Au8Cu (space group I4/mmm) by BEEF-vdW -> average DOS within approximately ±0.2 eV of the Fermi level 0.265 states/eV per atom
VMnRbBr₆ (space group P312) by DFT-r2SCAN (remark: doubtful: the run may have ended in a false, metastable or unconverged electronic or spin state) -> average DOS within approximately ±0.2 eV of the Fermi level 0.644 states/eV per atom, near-EF spin polarization 100 %
(110) Zn₂Lu surface (space group Imma), t_film = 3.7 Å by DFT-HSE06 (remark: doubtful) -> average DOS within approximately ±0.2 eV of the Fermi level 0.710 states/eV per atom
MoV₂, (110)-oriented film, ~11 Å thick, outermost V replaced by Ge by DFT-r2SCAN -> average DOS within approximately ±0.2 eV of the Fermi level 0.677 states/eV per atom